Simulation summary

[DFT (r2SCAN)] amorphous InGaZnO4, O atom (bonded to 2 Ga and 1 Zn; 3.67 Å from the defect) at interstitial H (charge -1; as a hydroxyl; nearest metals Ga at 2.2 Å, Zn at 2.3 Å, Ga at 2.7 Å, Ga at 2.7 Å and In at 3.0 Å) (remark: not checked against measurements; a learned potential made the glass; metals trap two of the electrons, and in HSE06 such forms are almost never as stable as charge +1; without the cell's charged background, about 0.2 eV higher per unit of positive charge; with the core hole its sign may differ): O 1s XPS binding energy shift (initial-state approximation) referenced to the mean of all O sites in the defect-free film = -0.39 eV, initial-state contribution to the O 1s binding energy shift, referenced to the same atom with no defect present = 0.15 eV